- amorphous InGaZnO4 of low density (5.24 g/cm³), O atom (bonded to 2 In and 2 Zn; 3.07 Å from the defect) at interstitial H (charge -1; as H on metal; nearest metals In at 1.7 Å, Ga at 2.7 Å, Zn at 3.0 Å, Zn at 3.3 Å and Ga at 3.5 Å): HSE06 on r2SCAN geometries (remark: such values missed their lab check; a learned potential made the glass; usually not the lowest form at this charge; the sign means little, as η is near 1) ¹⁷O quadrupolar coupling constant C_Q 3.63 MHz